Calculated properties

CuLaO2 (#194) was studied in r²SCAN+D3(BJ)-ATM (remark: doubtful), where its mh* (harmonic average over directions) equals 2.080 m₀.